DFT results

hexagonal ZnMg2 (space group P-62m), (10-10)-oriented surface, t_film = 18.5 Å
functional: WC
density of states within about 0.2 eV of the Fermi level: 0.334 states/eV per atom

TiMo (space group Cmmm), (010) surface, 11.6 Å film
functional: WC
density of states within about 0.2 eV of the Fermi level: 1.237 states/eV per atom

rhombohedral GeBi2SeTe3 (space group R3m), two-dimensional (2D) nanosheet, layer count 2
functional: vdW-DF-C09
remark: doubtful: the k-mesh, or the interpolation on it, may be too coarse
density of states within about 0.2 eV of the Fermi level: 0.271 states/eV per atom

CaF2-type cobalt disilicide, (111)-oriented surface, t_film = 12.3 Å
functional: RPBE
density of states within about 0.2 eV of the Fermi level: 0.518 states/eV per atom

orthorhombic PtIrGeSi (space group Pmc21), (010)-oriented surface, t_film = 18.2 Å
functional: r2SCAN+SOC
density of states within about 0.2 eV of the Fermi level: 0.171 states/eV per atom

AgCo, thin film exposing the (11-20) face, approximately 8 Å thick, {110} in cubic notation, with ruthenium replacing the outermost silver
functional: DFT-LDA
density of states within about 0.2 eV of the Fermi level: 1.378 states/eV per atom
spin polarisation near the Fermi level: -72.75 %
largest spin moment on one atom: 1.914 μB

PtIrSi2, thin film exposing the (100) face, about 7 Å thick, orientation given in the ordered crystal's axes, with ruthenium in place of the outermost iridium
functional: optB88-vdW
density of states within about 0.2 eV of the Fermi level: 0.562 states/eV per atom

Cu (space group Fm-3m), (110) surface, 6.3 Å film
functional: GGA-PBE
remark: doubtful
density of states within about 0.2 eV of the Fermi level: 0.284 states/eV per atom

Nb2GeSe (space group Imm2), (100) surface, 5.2 Å film
functional: PBE+SOC
density of states within about 0.2 eV of the Fermi level: 1.100 states/eV per atom

Co3Se4, (001) film, about 11 Å thick, with S for the outermost Se
functional: GGA-PBEsol
density of states within about 0.2 eV of the Fermi level: 0.925 states/eV per atom

Mg3RuC4 (space group Immm), (100) surface, 8.5 Å film
functional: GGA-PBEsol
density of states within about 0.2 eV of the Fermi level: 0.368 states/eV per atom

PtNiAl2 (space group P21)
functional: GGA-PBEsol
remark: doubtful
density of states within about 0.2 eV of the Fermi level: 0.222 states/eV per atom

trigonal Fe2Mn (space group P-3m1), (0001)-oriented surface, t_film = 9.7 Å
functional: GGA-PBEsol
remark: doubtful
density of states within about 0.2 eV of the Fermi level: 1.288 states/eV per atom
spin polarisation near the Fermi level: -11.81 %
largest spin moment on one atom: 2.756 μB

cubic CrSi (chromium monosilicide) (space group P213), (001)-oriented surface, t_film = 11.4 Å
functional: GGA-PBE
remark: doubtful
density of states within about 0.2 eV of the Fermi level: 1.021 states/eV per atom

rhombohedral Zr2CN (space group R-3m), (11-20)-oriented surface, t_film = 9.8 Å
functional: r²SCAN
density of states within about 0.2 eV of the Fermi level: 0.374 states/eV per atom

C49 hafnium digermanide
functional: r2SCAN+rVV10
density of states within about 0.2 eV of the Fermi level: 0.264 states/eV per atom

orthorhombic AgCa2Si (space group Amm2), (010)-oriented surface, t_film = 7.8 Å
functional: DFT-LDA
density of states within about 0.2 eV of the Fermi level: 0.606 states/eV per atom

tetragonal NiPtRu2 (space group P4mm), (110)-oriented surface, t_film = 3.8 Å
functional: WC
density of states within about 0.2 eV of the Fermi level: 1.554 states/eV per atom

trigonal Al3CuAg (space group P3m1)
functional: r²SCAN
density of states within about 0.2 eV of the Fermi level: 0.248 states/eV per atom

cubic ordered NiGa0.5Al0.5 (space group Fm-3m)
functional: r²SCAN
density of states within about 0.2 eV of the Fermi level: 0.406 states/eV per atom
mean Fermi velocity: 7.433 10⁵ m/s

tetragonal Al2CoRh (space group P4/mmm)
functional: GGA-PBE
density of states within about 0.2 eV of the Fermi level: 0.339 states/eV per atom
mean Fermi velocity: 3.714 10⁵ m/s
spin polarisation near the Fermi level: 30.92 %
shear modulus (Hill average): 107.3 GPa
Young's modulus (Hill average): 269.8 GPa
elastic constant C11: 296.8 GPa

W2Mo3, (100) film, about 13 Å thick ({211} on the underlying cubic axes), with Co for the outermost Mo
functional: GGA-PBEsol
density of states within about 0.2 eV of the Fermi level: 0.844 states/eV per atom

CuAl, thin film exposing the (11-20) face, around 10 Å in thickness
functional: GGA-PBE
density of states within about 0.2 eV of the Fermi level: 0.287 states/eV per atom

W2Si3Ge (space group Amm2), (010) surface, 4.6 Å film
functional: GGA-PBEsol
remark: doubtful
density of states within about 0.2 eV of the Fermi level: 0.847 states/eV per atom

monoclinic InAg3 (space group C2/m), (100)-oriented surface, t_film = 5.0 Å
functional: GGA-PBE
remark: doubtful
density of states within about 0.2 eV of the Fermi level: 0.410 states/eV per atom

monoclinic Cu5Ni (space group C2/m), (010)-oriented surface, t_film = 3.8 Å
functional: GGA-PBEsol
remark: doubtful
density of states within about 0.2 eV of the Fermi level: 0.565 states/eV per atom

trigonal PtAs2 (platinum diarsenide) (space group P-3m1)
functional: GGA-PBEsol
density of states within about 0.2 eV of the Fermi level: 0.458 states/eV per atom
mean Fermi velocity: 9.822 10⁵ m/s

Co2P (space group Pnma), (001) surface, 13.1 Å film
functional: GGA-PBE
density of states within about 0.2 eV of the Fermi level: 1.181 states/eV per atom

rhombohedral YSc2 (space group R-3m), (11-20)-oriented surface, t_film = 6.7 Å
functional: GGA-PBEsol
density of states within about 0.2 eV of the Fermi level: 2.042 states/eV per atom

δ′-NbN (space group P63/mmc)
functional: r²SCAN
density of states within about 0.2 eV of the Fermi level: 0.177 states/eV per atom
mean Fermi velocity: 4.522 10⁵ m/s

orthorhombic ordered NbAs0.5P0.5 (space group Imm2), (010)-oriented surface, t_film = 15.3 Å
functional: r²SCAN
density of states within about 0.2 eV of the Fermi level: 0.395 states/eV per atom

cubic AuLi3 (space group Fm-3m), (110)-oriented surface, t_film = 6.6 Å
functional: GGA-PBE
density of states within about 0.2 eV of the Fermi level: 0.377 states/eV per atom